When MgMnSn$_4$ (I4/mcm, #140) is calculated with r²SCAN, the PDOS(E$_F$) of manganese 3d orbitals per eV per atom of Mn is 0.70, the PDOS(E$_F$) of tin 5s orbitals per eV per atom of Sn is 0.056 and the PDOS(E$_F$) of tin 5p orbitals per eV per atom of Sn is 0.39.

When HfRhPtCu (Pmmm) is calculated with r²SCAN, the Re(ε) at 633 nm is 23 and the optical dielectric constant (imaginary part, 633 nm) is 35.

We ran r²SCAN on Ta$_2$CoNiIr$_2$Zn$_2$ (P$\bar{4}$m2, #115) and found that its E$_{form}$ is -0.43 eV atom⁻¹.

When Mg$_2$Pd$_4$Pt$_3$ (C2/m, #12) is calculated with r²SCAN, the N(E$_F$) with SOC is 0.81 per eV per atom.

When Y$_6$CP$_2$Te$_3$ (C2/m, #12) is calculated with r²SCAN, the PDOS(E$_F$) of yttrium 4d orbitals per eV per atom of Y is 0.56, the PDOS(E$_F$) of carbon 2p orbitals per eV per atom of C is 0.068, the PDOS(E$_F$) of phosphorus 3p orbitals per eV per atom of P is 0.054, the PDOS(E$_F$) of tellurium 5s orbitals per eV per atom of Te is 0.004 and the PDOS(E$_F$) of tellurium 5p orbitals per eV per atom of Te is 0.076.

We ran r²SCAN+rVV10 on Rb$_2$LiGaCl$_6$ (P$\bar{3}$m1, #164) and found that its electron density-of-states effective mass is 0.86 m_0, its effective density of states for electrons at T = 300 K is 2e+19 per cm³, its energy offset of the second conduction band from the first is 2.89 eV, its hole eff. mass is 2.1 m_0, its density of states effective mass of holes is 1.9 m_0 and its effective DOS N$_v$ (T = 300 K) is 6.6e+19 per cm³.

We ran r²SCAN on NbV2Ga2 (C2/m) and found that its plasma energy is 3.36 eV, its RMS Fermi velocity is 3.65 ×10⁵ m/s, its figure of merit ρ$_{0λ}$ is 17.0 ×10⁻¹⁶ Ω m², its lowest free-carrier plasma energy is 2.59 eV, its maximum plasma frequency is 3.74 eV and its resistivity scaling figure of merit ρλ for the best axis is 14.1 ×10⁻¹⁶ Ω m².

When LaPdZn$_2$Al (Imm2, #44) is calculated with r²SCAN, the Re(ε) at 633 nm is -7.3 and the optical dielectric constant (imaginary part, 633 nm) is 13.

We ran r²SCAN on Pu$_2$H$_4$Se (R$\bar{3}$m, #166) and found that its in-plane (ab) electron effective mass is 3.2 m_0 and its electron effective mass along c is 12 m_0.

We ran r²SCAN on Mn$_2$Ni$_5$As$_3$ (Cmc2$_1$, #36) and found that its electronic DOS at the Fermi energy is 0.52 per eV per atom.

When K$_2$HgCl$_4$·H$_2$O (Pbam, #55) is calculated with r²SCAN, the K 3p electron count per atom (filled states) is 6.0, the occupied K 3p band center relative to the valence band maximum is -11.45 eV, the Hg 5d electron count per atom (filled states) is 9.9, the occupied Hg 5d band center relative to the valence band maximum is -5.15 eV, the O 2p electron count per atom (filled states) is 5.0 and the occupied O 2p band center relative to the valence band maximum is -3.70 eV.

We ran r²SCAN+rVV10 on LiSc$_2$Br$_6$ (C2/c, #15) and found that its hole effective mass along b is 5.3 m_0 and its hole effective mass at 10 degrees from the crystallographic a direction is 18 m_0.